First-principles data

compound  case  method  remark  result
clean silicon (100) surface with p(2×2) ordering of buckled dimers  reaction Si3H8 → SiH2(SiH3)* + SiH3*, 1.18 nm² supercell  rev-vdW-DF2//r2SCAN+rVV10  not checked against measurements  energy of the adsorbed products relative to the separated reactants -2.60 eV
gas-phase reaction Mo(PhMe)2 → Mo(cyclo[C(CH2)CHCHCHCHCH])(PhMe) + H  -  ωB97M-V//PBE0-D3(BJ)  not checked against measurements  298 K enthalpy of reaction 361.4 kJ mol⁻¹
one W adatom on free-standing graphene containing a V3 triple vacancy  at its adsorption site  r2SCAN+rVV10  -  Bader charge on the W atom 1.66 e; Hirshfeld spin moment of W 1.23 μ_B; net spin moment 1 μ_B; d$_{min}$(W–C) 2.06 Å
wurtzite AlN  W$_{Al}$ center, under the most favourable growth conditions for the dopant, Δμ_W = 0 eV and Δμ_Al = -2.23 eV relative to the elemental phases  r2SCAN with HSE06 band edges  not checked against measurements  E$_f$(q = +2, E$_F$ = E$_{VBM}$) -2.05 eV; E$_f$(q = +1, E$_F$ = E$_{VBM}$) 0.28 eV; E$_f$(q = 0, E$_F$ = E$_{VBM}$) 4.46 eV; E$_f$(q = -1, E$_F$ = E$_{VBM}$) 9.16 eV; E$_f$(q = -2, E$_F$ = E$_{VBM}$) 14.32 eV; formation energy for E$_F$ in the middle of the band gap 3.07 eV
slab model of the tetragonal HfO$_2$ (110) surface (P42/nmc, free-standing, 6 cation layers)  indexed with a = 3.6 Å, b = 3.6 Å, c = 5.2 Å, 2 × (O → NH) per 26 Å² on each surface  LDA on r2SCAN+rVV10 geometries  not checked against measurements; it may have no barrier to the lower form; only metastable  surface energy σ (mean of both faces, relative to the crystal and free NH3 and H2O at 0 K) 3.36 J/m²; energy above the monoclinic bulk (space group P21/c), with NH$_3$ and H$_2$O referenced to the free molecules at 0 K 1023.4 meV per cation
CH$_3$NCH$_2$ adsorbed on δ-Ni$_2$Si(100) (b < a < c setting) with Ni termination  -  RPBE//rev-vdW-DF2  the same calculation in rev-vdW-DF2 missed its lab check on binding energies  harmonic Gibbs free energy of adsorption at 10 Pa and 200 °C 0.44 eV; harmonic Gibbs free energy of adsorption at 10 Pa and 300 °C 0.68 eV; harmonic Gibbs free energy of adsorption at 10 Pa and 400 °C 0.92 eV
CuAu-I ordered InGaAs$_2$  V$_{As}$ center, ordered alloy, ground-state structure in each charge state  HSE  not checked against measurements  lowest principal value of the elastic dipole tensor for q = +1, E$_F$ = E$_{VBM}$ (positive = expansive) -10.2 eV; median eigenvalue of P$_{ij}$ for q = +1 and E$_F$ = E$_v$ (positive = lattice expansion) -3.3 eV; highest principal component of the elastic dipole tensor, P$_{max}$ (charge state +1, Fermi level at the valence band maximum, positive for expansion of the host) 4.0 eV
amorphous In-Ga-Zn oxide (In:Ga:Zn = 5:1:6)  O atom (neighbours Ga at 1.83 Å (which has 4 O), Zn at 1.96 Å (4 O), In at 2.04 Å (5 O)), defect-free, quenched sample 1, 1 eV broadening, energy scale calibrated to ZnO's measured peak  r2SCAN with a full core hole  such values missed their lab check; a learned potential made the glass  O K-edge XANES onset energy at σ = 0.25 Mb 532.12 eV; centre of gravity of the oxygen K-edge X-ray absorption spectrum over 528–548 eV 538.59 eV; photon energy of the 1st of 2 absorption maxima at the oxygen K edge 533.7 eV; energy position of oxygen K-edge XANES peak 2 of 2 537.1 eV
elementary step MoO$_2$Br$_2$* → MoO$_2$Br* + Br* on Br-covered Mo(110) with 5.3 preadsorbed Br atoms per nm²  surface cell area 1.12 nm²  harmonic transition-state theory on rev-vdW-DF2  this method missed its lab check on clean surfaces' barriers; the layer rearranges into a higher form than its reference, and a lower one may exist; the barrier may be too high, as the path starts above the reactants' lowest state; may be too fast, as any rise to the separated fragments isn't counted  log10 k$_f$(200 °C) in s⁻¹ 7.8; log10 k$_f$(300 °C) in s⁻¹ 8.6; log10 k$_f$(400 °C) in s⁻¹ 9.2
bare W(110) slab  O atom (in C6H15O3Si; bonded to C and Si, and to W of the surface; one of 2 alike) of reacted Si(OEt)4 (split into C6H15O3Si (on W) and C2H5O (on W)), surface coverage 0.88 nm⁻²  PBEsol ΔSCF on r2SCAN+rVV10 geometries  its lab check passed, but had no case like this; other products may be lower  O 1s binding energy (referenced to the Fermi level, calibrated to one measured line) 532.35 eV
C_Ru in RuAl(110) (Al/Ru-terminated, site depth 2.1 Å)  C does not stay on-site when relaxed  rev-vdW-DF2  -  height of C relative to the top atomic plane of the clean surface -0.80 Å; C offset from the lattice site 2.36 Å; C–Ru nearest-neighbour distance 1.93 Å; C–Al nearest-neighbour distance 2.00 Å; C Bader charge -1.35 e; largest atomic displacement in the host lattice 0.72 Å
R3m InGaZnO$_4$ with Nb substituted for 6.25% of the Zn atoms (7.7×10²⁰ cm⁻³)  gallium and zinc occupying different crystal layers, neutral dopant superlattice, r2SCAN cell parameters of the undoped host, SOC excluded  LAK on r2SCAN geometries  not checked against measurements; dopant states pin the Fermi level, so the carrier count is an estimate  doped-to-undoped conduction band velocity ratio at the filling level for one electron per dopant, corrected for supercell band folding 0.96; unfolded CB spectral weight at E$_F$ assuming 1 e⁻ per dopant 95 %; Nb-projected weight of the conduction band at the E$_F$ expected for one electron per dopant 2.3 %; host CB weight on the substitution site before doping (at E$_F$ for one electron per dopant) 0.5 %